Within r2SCAN, an ordered substitutional alloy with P occupying 1/4 of the As sites in GaAs (gallium arsenide) (space group F-43m) (neutral Ga<sub>4</sub>As<sub>3</sub>P supercell, space group P-43m, uniaxial tension along [111], all other stress components relaxed) is found to have a bond distance r_Ga–P (bond with the largest elongation, ε<sub>tensile</sub> = 12.5%) of 2.666 Å, a bond distance r_Ga–P (bond with the largest elongation, ε<sub>tensile</sub> = 15%) of 2.761 Å and a bond distance r_Ga–P (bond with the largest elongation, ε<sub>tensile</sub> = 17.5%) of 2.895 Å.

Within r2SCAN, cubic GaP (gallium phosphide) (space group F-43m) (under uniaxial tension along [110], all other stress components relaxed) is found to have a bond distance r_Ga–P (bond with the largest elongation, ε<sub>tensile</sub> = 12.5%) of 2.486 Å, a bond distance r_Ga–P (bond with the largest elongation, ε<sub>tensile</sub> = 15%) of 2.516 Å, a bond distance r_Ga–P (bond with the largest elongation, ε<sub>tensile</sub> = 17.5%) of 2.546 Å, a bond distance r_Ga–P (bond with the largest elongation, ε<sub>tensile</sub> = 20%) of 2.577 Å, a bond distance r_Ga–P (bond with the largest elongation, ε<sub>tensile</sub> = 22.5%) of 2.609 Å and a bond distance r_Ga–P (bond with the largest elongation, ε<sub>tensile</sub> = 25%) of 2.636 Å.